Calculated properties

AmCl$_3$ (americium(III) chloride) [#176], neutral interstitial O ($\mathrm{O_{i}}$), calculated in a cell of 24 atoms / DFT (PBEsol) / largest shift of a host atom: 0.022 Å
CdIn$_2$GeO$_6$ [#146], neutral interstitial Ne ($\mathrm{Ne_{i}}$), calculated in a cell of 40 atoms / DFT (r2SCAN) / largest shift of a host atom: 0.240 Å